Computed values

Compound & Symmetry & System & Theory & Remark & Result & experiment \\
\hline
InGaSb2 & P3m1 & - & r2SCAN & doubtful & lattice contribution to the c-axis thermal conductivity at 300 K 8.639 W/m·K & Ga0.5In0.5Sb (alloy, F-43m): thermal conductivity 0.053 W/(cm K) (polycrystal, 300 K) \\
hexagonal AgTi₅ & P6̄m2 & - & r2SCAN-L & - & mean density of states in a window of roughly ±0.2 eV centred on EF 1.079 states/eV per atom & - \\
alpha-elemental tin & Fd3̄m & +2.4% (001) biaxial strain, out-of-plane dimension fixed & HSE06 & - & strain energy per atom 11.73 meV/atom; mean biaxial stress (tension positive) 2.140 GPa & - \\
hexagonal Zr₆Ga₂P & P6̄2m & - & PBEsol & - & formation energy -0.76 eV per atom & - \\
Cs2Ca2PAs & P4mm & - & PBEsol & - & average high-frequency dielectric constant 6.160; long-wavelength index of refraction (isotropic average) 2.482 & - \\
orthorhombic ScPdAs & Pnma & - & r2SCAN & - & atomic volume 17.1 Å³/atom & - \\
rhombohedral Ca₂AsPS₆ & R3 & +1% biaxial strain parallel to (0001) & r2SCAN+D3(BJ) & - & strain energy per atom 1.346 meV/atom; mean biaxial stress (tension positive) 0.892 GPa & - \\
infinite-layer LaNiO₂ & - & -2.4% (001) biaxial strain, out-of-plane dimension fixed & PBEsol & without LO-TO splitting & maximum zone-center phonon frequency (no LO-TO splitting) 639 cm^-1 & - \\
orthorhombic InVO₄ (indium orthovanadate) & Cmcm & uniaxial strain ∥ [100]: +1.6% & r2SCAN+SOC & - & calculated band gap 3.56 eV & - \\
trigonal YAlSe₃ & P3m1 & - & r2SCAN+D3(BJ) & - & volumetric mass density 4.420 g cm⁻³; mean nearest-neighbour distance 2.521 Å; length of lattice vector a 3.994 Å; lattice parameter c 9.592 Å; ⟨d⟩ from the Al site to its 4 NNs 2.449 Å & - \\
SrLi2GeS2Se2 & C2 & -2% biaxial strain in the (001) plane & HSE06 & - & calculated band gap 2.63 eV & - \\
cubic MgLaAgIn & F4̄3m & - & WC & - & mean density of states in a window of roughly ±0.2 eV centred on EF 0.440 states/eV per atom; average vF 6.325 10⁵ m/s & - \\